DFT results

- thermal ALD of Mo on Mo(110) using MoF6 and Zn(C2H5)2, doses: 10 Pa for 2 s then 100 Pa for 10 s, with 5 s purges: a mean-field microkinetic model on RPBE//rev-vdW-DF2 (worse than guessing on published processes) (remark: this model missed its lab check; no growth of Mo; that may be false, as this functional puts deposition too far uphill) net GPC (Mo, 200 °C) 0.00 atoms/nm²
- thermal atomic layer deposition of Mo3Si from MoO2Cl2 followed by SiH2I2 on the Si-terminated Mo3Si(110) surface, doses: 10 Pa for 2 s then 100 Pa for 10 s, with 5 s purges: a mean-field microkinetic model on r²SCAN+rVV10//rev-vdW-DF2 (worse than guessing on published processes) (remark: this model missed its lab check; some by-products' volatility is assumed; saturation is unsure, as dense layers rebuild the surface; no growth of Mo3Si, with solid SiO2 favoured; that may be false, as this functional puts deposition too far uphill) net GPC (Mo, 100 °C) 0.00 atoms/nm², net GPC (Si, 100 °C) 0.00 atoms/nm², net GPC (Mo, 200 °C) 0.00 atoms/nm², net GPC (Si, 200 °C) 0.00 atoms/nm², net GPC (Mo, 300 °C) 0.00 atoms/nm², net GPC (Si, 300 °C) 0.00 atoms/nm²